First-principles data

Crystal; System; Theory; Remark; Stable charge state q for EF = EV (Si) [e]; Equilibrium defect charge for the Fermi level at EC of Si [e]
SiO₂ on (111)-oriented Si; Si dangling bond (backed by three Si, a centre of the Pb family) near the interface, 0.8 Å into the Si from interface 2; HISS; "one site in one model; shallow levels aren't counted"; 1; -1